Formula & Case & Functional & Remark & Electron work function [eV] \\
\hline
ferrous sulfide & 2D form & WC & - & 4.88 \\
TaNbS2Te2 & sheet & PBE & doubtful & 4.78 \\
INNb & 2D form & PBEsol & - & 3.97 \\
GeIn$_{2}$S$_{2}$Te$_{2}$ & 2D form, at the lattice parameters of GeBi$_{2}$S$_{2}$Te$_{2}$ & PBE & doubtful & 5.45 \\
VHfS2Se2 & sheet & LDA & - & 5.78 \\
S$_{2}$Se$_{2}$SnV & 2D form & HSE06 & doubtful: this k-mesh is coarse for a metal & 6.07 \\
chromium ditelluride & 2D form & PBE & not the ground state & 5.08 \\
TiSe2 & sheet, on the lattice of TiS2 & PBE & - & 5.13 \\